{"formula": "Ba2Zr2Ni3O8", "sg": "I4/mmm", "xc": "MACE-MPA-0 (machine-learned potential)", "volume [Å³/atom]": 14.5}
{"formula": "Fe5Co6Pt2Ni", "sg": "P4mm", "case": "-1.5% uniaxial strain along [110]", "xc": "PBEsol", "calculated band gap [eV]": 0.00}
{"formula": "TaPtTe4", "sg": "P2/m", "xc": "r2SCAN+rVV10", "density of states within about 0.2 eV of the Fermi level [states/eV per atom]": 0.580}
{"formula": "Gd2Ag2Pb", "sg": "P4/mbm", "xc": "PBE+U", "largest spin moment on one atom [μB]": 6.970}
{"formula": "Sr2ZrPbO6", "sg": "P4/mmm", "xc": "PBE", "remark": "doubtful", "hole mass (harmonic mean over directions) [m_e]": 1.248}
{"formula": "HfZrGe2O8", "sg": "Cm", "case": "using the HfZrTi2O8 cell parameters", "xc": "PBE", "mean electron effective mass [m_e]": 0.56}
{"formula": "Ag2PbSnS4", "sg": "C2/m", "case": "using the Ag2PbGeS4 cell parameters", "xc": "PBE", "mean distance to the nearest neighbour [Å]": 2.688, "mean distance from the Sn site to its 6 nearest neighbours [Å]": 2.701}
{"formula": "YSc2InN4", "sg": "I4/mmm", "xc": "PBEsol", "bulk modulus [GPa]": 190}